DFT results

bare TiN(100) surface versus an amorphous SiO2 surface with 4.1 OH per nm², initial uptake of MoCl5 after the inhibitor (dimethylamino)trimethylsilane (100 Pa; a layer with a one-molecule gap in each cell wherever it stays), precursor pressure of 10 Pa / transition-state theory on r²SCAN+rVV10 (no better than guessing on published processes) (remark: this method missed its lab check on sticking probabilities; first steps on ideal surfaces, not a film's selectivity; one patch of a glass that a learned potential made; the slab has a lower form; this approach missed its lab check on selectivity) / log₁₀ of the uptake-rate ratio of TiN(100) to SiO2 at 250 °C: 6.2